Calculations on substitutional Co on the W site in W2N (space group I41/amd, tetragonal) with DFT-r2SCAN yield a Co Bader charge of 0.23 e, a magnetic moment on the Co atom of 1.80 μ_B, a relaxation volume ΔV_rel of 0.4 Å3, a shortest cobalt-nitrogen distance of 2.12 angstrom and a shortest cobalt-tungsten distance of 2.62 angstrom.